Relaxed structures from a DFT study of an Al vacancy near the interface of SiO2 on the polar faces of Al0.25Ga0.75N

They can include metastable forms and reference structures, such as a clean host or a free molecule. Learned potentials proposed many of the starting structures, and made any amorphous part.

A periodic cell (Al19Ga59H6N75O73Si33, charge +2, net moment 1 μB), relaxed in r2SCAN:
265
Lattice="11.4786 0 0 -0.4415 11.4701 0 0.8757 -0.6175 24.9292" pbc="T T T"
N 2.228 8.811 0.312
N 8.419 7.186 0.522
Ga 4.079 9.321 0.467
N 4.623 11.125 0.582
N 9.372 4.137 0.668
N 6.218 4.849 0.693
N 3.239 5.681 0.669
N 0.112 6.431 0.674
N 5.363 7.838 0.702
N 1.867 0.376 0.843
N 1.006 3.363 0.836
N 10.351 1.097 0.943
N 7.22 1.875 0.875
N 4.109 2.678 0.949
N 10.742 9.525 0.873
N 7.734 10.244 0.899
Ga 7.99 5.375 1.239
Ga 1.892 6.993 1.194
Ga 10.243 7.681 1.238
Al 1.042 10.036 1.25
Ga 3.715 0.842 1.298
Ga 11.129 4.674 1.308
Ga 6.79 0.071 1.366
Al 0.577 1.625 1.446
Ga 9.009 2.379 1.404
Ga 2.755 3.955 1.421
Al 4.963 6.086 1.409
Ga 7.069 8.46 1.415
Al 9.465 10.82 1.438
Ga 5.895 3.151 1.496
N 8.029 5.438 3.234
N 4.95 5.964 3.206
N 1.959 6.992 3.205
N 10.214 7.711 3.227
N 1.13 9.964 3.182
N 6.83 0.096 3.313
N 3.739 0.814 3.281
N 0.642 1.608 3.313
N 9.01 2.401 3.35
N 11.165 4.667 3.263
N 9.444 10.782 3.318
N 5.934 3.147 3.408
N 2.764 3.958 3.355
N 7 8.499 3.523
Ga 1.96 0.319 3.9
Ga 10.35 1.12 3.942
Ga 4.127 2.698 3.941
Ga 1.02 3.41 3.95
Ga 9.395 4.21 3.929
Al 6.295 4.96 3.889
Al 3.297 5.721 3.876
Ga 0.117 6.437 3.866
Ga 10.741 9.483 3.877
Ga 7.27 1.913 3.99
Ga 8.47 7.168 3.973
Al 2.079 8.629 3.998
Ga 7.695 10.322 4.005
Ga 4.703 11.307 4.059
N 5.682 8.507 4.192
N 5.621 8.18 5.59
N 1.981 0.349 5.832
N 6.39 4.972 5.796
N 3.279 5.777 5.79
N 0.242 6.46 5.834
N 2.472 8.745 5.792
N 10.837 9.516 5.817
N 10.372 1.127 5.872
N 7.242 1.852 5.918
N 4.152 2.663 5.878
N 1.031 3.454 5.88
N 9.487 4.224 5.873
N 8.599 7.24 5.895
N 7.702 10.357 5.93
N 4.654 11.06 5.921
Ga 5.075 6.231 6.413
Al 1.981 6.962 6.446
Al 4.211 9.293 6.413
Ga 3.714 0.886 6.527
Ga 0.658 1.644 6.503
Ga 9.036 2.413 6.484
Ga 5.94 3.199 6.502
Ga 2.818 3.973 6.462
Al 11.226 4.704 6.471
Ga 8.128 5.456 6.548
Ga 10.377 7.744 6.497
Ga 7.327 8.545 6.547
Ga 1.094 10.067 6.505
Ga 9.515 10.811 6.498
Al 6.849 0.123 6.556
N 11.237 4.687 8.349
N 1.98 6.98 8.319
N 4.249 9.238 8.312
N 6.819 0.127 8.422
N 0.707 1.591 8.436
N 9.033 2.397 8.395
N 5.914 3.245 8.445
N 2.862 3.938 8.389
N 5.123 6.283 8.425
N 10.344 7.788 8.431
N 1.132 10.109 8.441
N 9.512 10.78 8.416
N 3.723 0.902 8.453
N 8.092 5.455 8.486
N 7.201 8.502 8.474
Ga 2.449 8.77 8.93
Ga 10.368 1.12 9.018
Al 4.168 2.698 8.964
Ga 9.475 4.178 9.05
Ga 3.337 5.709 9.022
Ga 0.177 6.474 8.982
Ga 7.73 10.305 9.047
Al 2.012 0.389 9.099
Ga 7.262 1.939 9.062
Ga 1.085 3.41 9.066
Al 6.37 4.974 9.132
Ga 8.582 7.247 9.134
Al 5.483 8.023 9.148
Ga 10.843 9.55 9.134
Ga 4.614 11.056 9.052
N 4.136 2.747 10.789
N 10.353 1.134 10.91
N 0.219 6.504 10.898
N 2.427 8.704 10.852
N 7.757 10.306 10.949
N 2.05 0.409 11.033
N 7.302 1.937 11.001
N 1.044 3.325 11.005
N 9.487 4.118 10.951
N 3.266 5.742 10.995
N 4.582 11.036 11.023
N 6.361 4.953 11.087
N 8.597 7.257 11.063
N 5.399 8.093 11.13
N 10.893 9.594 11.116
Al 1.942 6.972 11.215
Ga 6.847 0.127 11.541
Ga 3.866 1.028 11.564
Al 0.603 1.553 11.604
Al 9.071 2.385 11.591
Ga 5.863 3.104 11.597
Ga 11.249 4.686 11.56
Ga 1.248 10.068 11.634
Ga 9.493 10.847 11.603
Ga 2.805 3.917 11.66
Ga 8.206 5.42 11.678
Ga 7.272 8.55 11.702
Al 4.001 9.349 11.668
Ga 5.026 6.231 11.808
Ga 10.389 7.752 11.785
O 5.078 1.954 13.03
O 2.675 9.768 13.106
O 11.747 0.942 13.209
H 2.864 3.848 13.178
O 6.969 -0.066 13.307
O 9.347 2.13 13.277
O 11.403 5.152 13.295
H 10.579 7.865 13.299
O 8.704 5.249 13.393
O 7.555 8.91 13.47
O 5.009 6.041 13.626
O 9.116 11.033 13.747
Si 10.329 1.079 13.993
Si 7.523 10.404 14.06
Si 10.089 5.234 14.219
O 3.266 7.687 14.572
Si 5.198 2.258 14.651
Si 2.999 9.27 14.682
O 6.375 3.399 14.767
O 4.399 10.024 14.896
Si 4.142 6.358 14.954
O 3.717 2.702 15.124
O 10.148 3.989 15.24
O 3.006 5.223 15.231
O 10.091 6.547 15.201
O 10.642 1.448 15.529
O 5.602 1 15.563
O 6.926 10.466 15.572
O 1.147 3.244 15.687
Si 2.686 3.743 15.813
O 1.874 9.528 15.812
O 7.743 5.577 15.899
Si 5.374 10.899 15.85
Si 11.067 2.953 16.039
Si 7.108 4.065 16.071
O 5.031 6.6 16.328
Si 8.931 6.659 16.306
O 8.606 8.254 16.531
O 10.886 9.647 16.629
O 8.116 3 16.754
O 5.896 4.275 17.134
Si 0.931 9.372 17.143
O 4.872 10.544 17.336
O 2.982 3.769 17.38
Si 9.447 9.382 17.352
O 10.61 3.064 17.6
O 8.593 10.737 17.64
Si 5.564 5.772 17.659
O 9.443 6.178 17.77
O 1.017 7.905 17.876
Si 9.05 2.962 18.092
O 1.395 10.506 18.229
O 6.89 6.275 18.503
Si 3.105 4.609 18.731
O 4.352 5.649 18.715
Si 5.349 -0.464 18.881
O 8.866 1.582 18.893
Si 8.399 5.771 18.941
O 9.862 8.9 18.853
Si 8.447 0.035 18.963
O 1.784 5.519 18.95
O 4.45 0.878 19.087
O 8.551 4.159 19.084
O 6.869 -0.066 19.166
Si 1.33 7.043 19.237
Si 1.644 -0.377 19.74
O 3.368 3.434 19.802
O 4.43 9.715 19.77
O 2.055 1.176 19.927
Si 3.539 1.849 20.031
O 2.555 7.809 19.963
Si 9.922 9.832 20.185
O 11.158 10.864 20.199
O 8.87 6.482 20.32
O 11.543 6.879 20.266
O 8.617 10.764 20.279
Si 3.223 9.098 20.656
O 2.123 10.275 20.793
Si 10.162 7.123 21.057
O 10.009 8.716 21.341
O 4.28 1.865 21.473
O 5.754 -0.29 22.01
O 3.567 8.619 22.195
Si 5.197 1.129 22.537
O 10.101 6.481 22.601
O 1.407 7.301 23.174
O 6.435 1.825 23.34
O 5.284 4.028 23.252
O 8.742 4.042 23.343
O 11.44 4.218 23.256
O 2.7 4.714 23.285
O 7.4 6.22 23.321
O 10.146 1.848 23.405
O 4.726 6.492 23.447
Si 2.541 8.379 23.433
O 1.509 0.888 23.513
O 8.569 8.309 23.548
Ga 6.078 10.5 23.457
O 8.258 -0.584 23.564
Ga 1.119 5.547 23.623
O 5.858 8.672 23.559
O 1.892 9.867 23.613
O 4.108 0.593 23.698
Ga 6.991 3.617 23.7
Si 8.936 6.74 23.687
O 10.343 10.258 23.73
Si 10.167 3.408 23.772
Si 4.165 4.995 23.801
Si 6.156 7.114 23.833
Ga 11.252 0.542 23.884
Si 2.677 -0.071 24.002
Si 8.853 9.79 24.05
H 1.908 2.726 24.74
H 8.08 1.237 24.779
H 11.553 9.006 24.781
H 5.071 2.101 24.863

A periodic cell (Al19Ga59H6N75O73Si33, charge +2, net moment 1 μB), relaxed in r2SCAN:
265
Lattice="11.4786 0 0 -0.4415 11.4701 0 0.8757 -0.6175 24.9292" pbc="T T T"
N 2.279 8.833 0.406
N 8.499 7.16 0.465
N 4.633 11.086 0.544
N 9.404 4.15 0.682
N 6.248 4.885 0.718
N 3.285 5.71 0.689
N 0.161 6.438 0.692
N 5.415 7.937 0.683
N 1.034 3.39 0.843
N 10.747 9.555 0.841
N 7.785 10.334 0.813
N 1.884 0.409 0.854
N 10.377 1.125 0.921
N 7.23 1.9 0.86
N 4.134 2.699 0.938
Ga 4.072 9.322 1.11
Ga 8.035 5.4 1.241
Ga 1.919 7.028 1.241
Ga 10.295 7.702 1.216
Ga 7.224 8.515 1.226
Ga 6.795 0.082 1.331
Ga 3.745 0.851 1.288
Ga 11.156 4.694 1.328
Al 5.016 6.164 1.309
Al 1.045 10.062 1.264
Al 0.596 1.65 1.446
Ga 9.021 2.385 1.397
Ga 2.783 3.973 1.415
Al 9.484 10.852 1.424
Ga 5.913 3.166 1.483
N 3.882 9.447 3.079
N 8.049 5.439 3.245
N 4.951 5.947 3.192
N 1.979 7.009 3.249
N 10.301 7.713 3.209
N 7.452 8.552 3.155
N 1.085 9.989 3.193
N 6.781 0.086 3.293
N 3.724 0.868 3.274
N 0.632 1.641 3.315
N 8.983 2.399 3.348
N 11.177 4.684 3.283
N 9.453 10.803 3.306
N 5.921 3.189 3.404
N 2.803 3.988 3.355
Ga 1.952 0.33 3.874
Ga 10.337 1.128 3.932
Ga 4.127 2.661 3.943
Ga 1.027 3.425 3.949
Ga 9.41 4.195 3.929
Al 6.37 4.933 3.947
Al 3.218 5.733 3.931
Ga 0.173 6.467 3.878
Ga 8.567 7.174 3.917
Al 2.324 8.744 3.898
Ga 10.773 9.5 3.865
Ga 7.675 10.319 3.94
Ga 4.589 11.062 3.926
Ga 7.226 1.868 3.969
N 1.945 0.34 5.824
N 6.344 4.963 5.833
N 3.239 5.755 5.825
N 2.405 8.738 5.813
N 10.78 9.511 5.817
N 10.329 1.113 5.87
N 7.203 1.83 5.908
N 4.124 2.653 5.886
N 1.001 3.442 5.884
N 9.452 4.212 5.882
N 0.201 6.448 5.857
N 8.547 7.236 5.863
N 7.635 10.312 5.886
N 4.605 11.013 5.884
N 5.431 8.021 6.122
Al 1.937 6.982 6.443
Al 6.773 0.084 6.503
Ga 3.7 0.85 6.487
Ga 0.625 1.62 6.483
Ga 8.992 2.395 6.469
Ga 5.908 3.169 6.502
Ga 2.784 3.95 6.467
Al 11.194 4.696 6.466
Ga 8.096 5.456 6.54
Ga 5.009 6.183 6.545
Ga 10.33 7.742 6.477
Ga 7.25 8.517 6.533
Al 4.099 9.3 6.487
Ga 1.054 10.04 6.47
Ga 9.45 10.787 6.465
N 1.94 6.961 8.341
N 6.771 0.104 8.397
N 3.682 0.888 8.441
N 0.66 1.574 8.428
N 8.989 2.383 8.393
N 2.818 3.918 8.404
N 11.194 4.67 8.356
N 10.294 7.774 8.428
N 4.176 9.241 8.397
N 1.076 10.095 8.435
N 9.452 10.768 8.401
N 5.877 3.221 8.456
N 8.047 5.443 8.492
N 5.065 6.229 8.537
N 7.159 8.483 8.499
Ga 10.324 1.101 8.997
Ga 7.22 1.905 9.044
Al 4.126 2.674 8.957
Ga 1.042 3.384 9.046
Ga 9.428 4.164 9.033
Ga 0.135 6.464 8.964
Ga 2.378 8.758 8.953
Ga 7.677 10.292 9.033
Al 1.971 0.37 9.071
Ga 3.273 5.681 9.061
Ga 8.538 7.237 9.129
Ga 10.793 9.543 9.105
Ga 4.57 11.054 9.056
Al 6.331 4.939 9.157
Al 5.43 8.007 9.166
N 4.092 2.734 10.794
N 10.309 1.117 10.899
N 0.163 6.495 10.892
N 2.368 8.687 10.882
N 7.709 10.291 10.945
N 2.006 0.396 11.019
N 7.265 1.915 10.994
N 0.995 3.306 10.994
N 9.453 4.098 10.956
N 3.207 5.72 11.045
N 4.542 11.028 11.036
N 6.329 4.926 11.115
N 8.548 7.244 11.072
N 10.844 9.587 11.11
Al 1.885 6.959 11.237
N 5.352 8.079 11.159
Ga 6.8 0.112 11.546
Ga 11.22 4.675 11.536
Ga 3.817 1.008 11.554
Al 0.56 1.533 11.588
Al 9.026 2.358 11.592
Ga 5.828 3.076 11.603
Ga 1.2 10.064 11.631
Ga 9.442 10.833 11.593
Ga 2.758 3.891 11.66
Ga 8.154 5.419 11.669
Ga 7.219 8.546 11.71
Al 3.952 9.343 11.678
Ga 4.981 6.219 11.821
Ga 10.344 7.749 11.762
O 5.063 1.946 13.031
O 2.656 9.79 13.112
O 11.721 0.933 13.199
H 2.75 3.766 13.186
O 6.958 -0.066 13.312
O 9.328 2.128 13.278
O 11.415 5.13 13.276
H 10.526 7.859 13.285
O 8.739 5.198 13.37
O 7.535 8.907 13.475
O 4.996 6.012 13.636
O 9.095 11.028 13.754
Si 10.31 1.071 13.992
Si 7.505 10.401 14.071
Si 10.127 5.217 14.223
O 3.26 7.693 14.541
Si 5.201 2.257 14.646
O 6.389 3.39 14.743
Si 2.998 9.278 14.676
O 4.403 10.022 14.888
Si 4.12 6.361 14.951
O 3.727 2.727 15.117
O 2.974 5.233 15.224
O 10.093 6.557 15.155
O 10.18 3.993 15.251
O 10.637 1.446 15.524
O 5.592 1.002 15.568
O 6.911 10.467 15.583
O 1.161 3.224 15.704
Si 2.692 3.75 15.823
O 7.753 5.59 15.825
O 1.892 9.535 15.818
Si 5.357 10.9 15.861
Si 7.115 4.075 16.04
Si 11.082 2.936 16.052
O 5.008 6.612 16.321
Si 8.93 6.675 16.271
O 8.632 8.271 16.495
O 10.918 9.651 16.625
O 8.132 3.025 16.729
O 5.906 4.296 17.097
Si 0.96 9.389 17.158
Si 9.471 9.396 17.336
O 4.836 10.547 17.339
O 3.008 3.786 17.382
O 10.614 3.058 17.604
Si 5.567 5.785 17.642
O 8.619 10.752 17.612
O 9.449 6.165 17.716
O 1.065 7.926 17.891
Si 9.048 2.969 18.081
O 1.424 10.529 18.232
O 6.911 6.298 18.445
Si 3.128 4.617 18.742
O 4.385 5.646 18.724
O 9.869 8.905 18.833
Si 5.348 -0.458 18.888
Si 8.456 0.035 18.941
O 8.851 1.59 18.872
O 1.817 5.538 18.948
Si 8.409 5.784 18.905
O 6.88 -0.077 19.124
O 4.47 0.896 19.099
O 8.548 4.172 19.062
Si 1.369 7.061 19.255
Si 1.662 -0.371 19.752
O 3.379 3.44 19.809
O 4.436 9.738 19.795
O 2.074 1.181 19.945
O 2.588 7.811 20.006
Si 3.556 1.857 20.053
O 11.561 6.884 20.244
Si 9.934 9.839 20.171
O 11.167 10.873 20.173
O 8.882 6.507 20.265
O 8.629 10.771 20.252
Si 3.246 9.11 20.702
O 2.125 10.272 20.81
Si 10.174 7.126 21.025
O 10.027 8.716 21.313
O 4.301 1.884 21.489
O 5.832 -0.23 22.042
O 3.626 8.672 22.234
O 10.105 6.447 22.533
Si 5.228 1.162 22.559
O 5.35 4.159 23.217
O 1.522 7.312 23.218
O 6.138 8.648 23.164
O 6.431 1.939 23.34
O 11.488 4.258 23.279
O 2.749 4.703 23.307
O 10.183 1.901 23.39
O 8.793 4.109 23.368
O 7.4 6.245 23.385
O 8.229 -0.56 23.525
O 1.557 0.902 23.501
O 4.7 6.587 23.511
Si 2.658 8.387 23.519
Ga 6.041 10.396 23.496
Si 8.968 6.724 23.649
O 8.73 8.315 23.57
O 10.362 10.338 23.6
O 4.145 0.609 23.709
Ga 7.035 3.725 23.695
Ga 1.184 5.569 23.652
O 1.961 9.866 23.661
Si 10.214 3.449 23.788
Si 4.198 5.062 23.815
Si 6.155 7.233 23.808
Ga 11.29 0.587 23.859
Si 2.712 -0.06 24.019
Si 8.884 9.854 23.964
H 1.934 2.757 24.746
H 11.565 9.033 24.748
H 8.085 1.256 24.763
H 5.099 2.128 24.853

A periodic cell (Al19Ga59H6N75O73Si33, net moment 3 μB), relaxed in r2SCAN:
265
Lattice="11.4786 0 0 -0.4415 11.4701 0 0.8757 -0.6175 24.9292" pbc="T T T"
N 2.279 8.836 0.407
N 8.496 7.165 0.465
N 4.63 11.083 0.538
N 9.402 4.151 0.675
N 6.243 4.896 0.721
N 3.291 5.721 0.698
N 0.159 6.441 0.695
N 5.416 7.942 0.669
N 1.038 3.392 0.844
N 10.748 9.558 0.837
N 7.783 10.335 0.807
N 1.881 0.408 0.853
N 10.375 1.127 0.919
N 7.224 1.906 0.858
N 4.134 2.706 0.945
Ga 4.08 9.316 1.131
Ga 8.027 5.401 1.243
Ga 10.289 7.704 1.222
Ga 7.21 8.514 1.246
Ga 6.791 0.085 1.328
Ga 3.748 0.855 1.288
Ga 11.155 4.693 1.33
Ga 1.922 7.028 1.252
Al 1.047 10.061 1.273
Al 0.596 1.653 1.448
Ga 9.014 2.387 1.396
Ga 2.79 3.986 1.428
Al 5.019 6.182 1.383
Al 9.48 10.851 1.425
Ga 5.911 3.182 1.498
N 3.894 9.432 3.081
N 8.045 5.431 3.238
N 4.971 6.037 3.225
N 1.971 7.004 3.247
N 10.294 7.706 3.207
N 7.424 8.542 3.158
N 1.081 9.984 3.194
N 6.779 0.085 3.286
N 3.724 0.87 3.271
N 0.628 1.638 3.313
N 8.981 2.394 3.343
N 11.171 4.679 3.279
N 9.448 10.8 3.302
N 5.925 3.191 3.411
N 2.793 3.993 3.363
Ga 1.953 0.326 3.866
Ga 10.333 1.123 3.925
Ga 4.126 2.67 3.935
Ga 1.031 3.427 3.942
Ga 9.397 4.196 3.921
Al 6.323 4.98 3.923
Al 3.277 5.753 3.91
Ga 0.176 6.463 3.869
Ga 8.543 7.174 3.903
Al 2.341 8.737 3.885
Ga 10.768 9.493 3.857
Ga 7.662 10.301 3.927
Ga 4.586 11.046 3.912
Ga 7.217 1.869 3.962
N 1.942 0.333 5.816
N 6.34 4.953 5.824
N 3.232 5.745 5.818
N 0.196 6.44 5.849
N 2.4 8.731 5.804
N 10.775 9.504 5.809
N 10.325 1.105 5.862
N 7.199 1.822 5.901
N 4.12 2.646 5.881
N 0.996 3.434 5.877
N 9.448 4.204 5.872
N 8.542 7.228 5.851
N 7.63 10.304 5.876
N 4.601 11.006 5.874
N 5.426 8.009 6.069
Al 1.936 6.971 6.427
Al 6.769 0.076 6.488
Ga 3.7 0.843 6.472
Ga 0.622 1.616 6.471
Ga 8.987 2.388 6.456
Ga 5.906 3.17 6.487
Ga 2.781 3.95 6.453
Al 11.188 4.687 6.454
Ga 8.086 5.448 6.525
Ga 5.009 6.189 6.512
Ga 10.32 7.732 6.461
Ga 7.228 8.501 6.505
Al 4.11 9.278 6.459
Ga 1.053 10.029 6.452
Ga 9.441 10.778 6.45
N 11.19 4.66 8.341
N 1.936 6.954 8.328
N 6.766 0.097 8.384
N 3.678 0.88 8.43
N 0.656 1.568 8.416
N 8.984 2.375 8.377
N 5.873 3.214 8.445
N 2.814 3.909 8.393
N 10.288 7.763 8.41
N 4.173 9.235 8.379
N 1.072 10.087 8.421
N 9.446 10.76 8.387
N 8.044 5.434 8.479
N 5.063 6.222 8.521
N 7.154 8.475 8.48
Al 4.122 2.669 8.942
Ga 0.127 6.454 8.947
Ga 2.378 8.75 8.928
Al 1.964 0.362 9.049
Ga 10.318 1.095 8.977
Ga 7.215 1.9 9.027
Ga 1.038 3.382 9.039
Ga 9.425 4.155 9.024
Ga 3.275 5.672 9.043
Ga 7.668 10.279 9.012
Ga 4.566 11.043 9.036
Al 6.329 4.936 9.144
Ga 8.53 7.228 9.115
Al 5.428 7.997 9.141
Ga 10.785 9.53 9.08
N 4.093 2.72 10.78
N 10.308 1.111 10.882
N 9.441 4.093 10.935
N 0.159 6.48 10.872
N 2.365 8.677 10.863
N 7.702 10.284 10.929
N 1.999 0.383 11.001
N 7.263 1.907 10.979
N 0.999 3.299 10.985
N 3.205 5.712 11.03
N 4.54 11.018 11.022
N 6.325 4.921 11.104
N 8.546 7.235 11.056
N 5.35 8.071 11.142
N 10.836 9.571 11.081
Al 1.879 6.944 11.202
Ga 6.801 0.106 11.529
Ga 3.811 0.996 11.516
Ga 11.206 4.663 11.524
Ga 9.442 10.824 11.544
Al 0.557 1.531 11.566
Al 9.028 2.359 11.563
Ga 5.827 3.073 11.582
Ga 1.187 10.047 11.586
Ga 2.754 3.88 11.66
Ga 8.169 5.397 11.667
Ga 7.224 8.531 11.69
Al 3.951 9.329 11.656
Ga 4.981 6.207 11.799
Ga 10.34 7.733 11.75
O 5.074 1.961 13.031
O 2.677 9.759 13.105
O 11.72 0.94 13.183
H 2.8 3.763 13.178
O 6.953 -0.07 13.299
O 9.316 2.12 13.255
O 11.403 5.13 13.263
H 10.553 7.852 13.263
O 8.706 5.246 13.381
O 7.528 8.904 13.46
O 4.991 6.027 13.627
O 9.095 11.024 13.748
Si 10.304 1.069 13.966
Si 7.507 10.399 14.048
Si 10.096 5.229 14.19
Si 5.211 2.264 14.641
O 3.268 7.693 14.594
Si 3.008 9.278 14.673
O 6.391 3.404 14.756
O 4.404 10.033 14.903
Si 4.137 6.357 14.953
O 3.739 2.715 15.138
O 10.161 3.992 15.223
O 2.994 5.229 15.24
O 10.108 6.545 15.171
O 10.634 1.448 15.501
O 5.614 1.01 15.564
O 6.924 10.466 15.569
O 1.159 3.228 15.68
Si 2.693 3.744 15.816
O 1.893 9.549 15.811
O 7.756 5.589 15.879
Si 5.377 10.909 15.856
Si 11.073 2.945 16.013
Si 7.125 4.074 16.052
O 5.037 6.597 16.322
Si 8.952 6.666 16.278
O 8.641 8.265 16.506
O 10.922 9.66 16.63
O 8.134 3.009 16.734
O 5.917 4.277 17.121
Si 0.968 9.396 17.152
Si 9.476 9.394 17.338
O 4.874 10.562 17.343
O 2.983 3.772 17.384
O 10.625 3.06 17.578
Si 5.582 5.772 17.648
O 8.618 10.747 17.618
O 9.466 6.177 17.735
O 1.071 7.934 17.892
Si 9.066 2.967 18.073
O 1.436 10.539 18.226
O 6.914 6.284 18.473
Si 3.128 4.61 18.736
O 4.382 5.642 18.712
O 9.882 8.909 18.835
Si 5.367 -0.456 18.897
Si 8.471 0.037 18.949
O 8.88 1.588 18.872
O 1.82 5.54 18.946
Si 8.422 5.782 18.913
O 6.896 -0.068 19.148
O 4.483 0.895 19.104
O 8.571 4.169 19.059
Si 1.377 7.064 19.254
Si 1.682 -0.368 19.75
O 3.389 3.44 19.807
O 4.447 9.728 19.782
O 2.095 1.182 19.953
O 2.599 7.812 19.997
Si 3.58 1.859 20.068
O 11.569 6.882 20.244
Si 9.954 9.84 20.173
O 11.184 10.878 20.165
O 8.893 6.507 20.273
O 8.65 10.774 20.257
Si 3.263 9.106 20.705
O 2.14 10.267 20.799
Si 10.186 7.124 21.037
O 10.053 8.717 21.311
O 4.332 1.897 21.493
O 5.786 -0.25 22.052
O 3.632 8.656 22.228
O 10.109 6.448 22.539
Si 5.248 1.162 22.578
O 6.154 8.642 23.141
O 5.346 4.17 23.22
O 1.526 7.318 23.216
O 11.485 4.271 23.274
O 2.754 4.715 23.315
O 6.454 1.929 23.353
O 10.2 1.91 23.371
O 8.785 4.101 23.362
O 7.404 6.254 23.376
O 8.226 -0.563 23.512
O 1.555 0.894 23.491
O 4.693 6.602 23.514
Si 2.671 8.385 23.527
Ga 6.037 10.388 23.487
O 8.749 8.322 23.554
O 1.988 9.873 23.643
O 10.358 10.346 23.591
O 4.135 0.651 23.723
Ga 7.021 3.713 23.715
Ga 1.189 5.573 23.666
Si 8.966 6.731 23.655
Si 10.211 3.456 23.785
Si 4.206 5.073 23.83
Si 6.155 7.236 23.812
Ga 11.289 0.592 23.867
Si 2.719 -0.052 24.021
Si 8.881 9.858 23.965
H 1.944 2.762 24.748
H 11.567 9.033 24.744
H 8.063 1.268 24.761
H 5.103 2.139 24.861
